First-principles data

Calculations on titanium diantimonide (I4/mcm, tetragonal) with the RPA on formation and cohesion (on PBEsol's orbitals) yield a cohesive energy E_coh from ACFDT-RPA of 3.74 eV/atom. Calculations on TcZr4B2As (I4/mcm, tetragonal) with the RPA on formation and cohesion (on PBEsol's orbitals) yield a cohesive energy E_coh from ACFDT-RPA of 6.46 eV/atom. With the RPA on formation and cohesion (on PBEsol's orbitals), we obtain for SnTeS4 (P-3m1, trigonal) a cohesive energy E_coh from ACFDT-RPA of 2.85 eV/atom. Calculations on Li2CdSn intermetallic (Fm-3m, cubic) with the RPA on formation and cohesion (on PBEsol's orbitals) yield a cohesive energy E_coh from ACFDT-RPA of 2.06 eV/atom.